Calculated properties

Task: estimate the r2SCAN+rVV10 result for a surface Rh atom (bonded to H and 9 Rh, and to B of the adsorbate; 0.1 Å above the adsorbate-free surface's top heavy atom; one of 2 alike) beside reacted B2H6 (split into B2H5 (on Rh) and H (on Rh)) on clean (111) surface of rhodium (at a coverage of 1.01/nm²) (remark: other products may be lower).
Answer: bond length Rh-H 1.67 Å, shortest bond length Rh-Rh 2.65 Å, longest bond length Rh-Rh 2.74 Å and bond length Rh-B (to the adsorbate) 2.19 Å